DFT results

rev-vdW-DF2 gives HgN6 (space group P21/c) a cell volume per atom of 16.5 Å3/atom. r2SCAN gives CdScPdNi (space group P-43m) a cell volume per atom of 16.4 Å3/atom.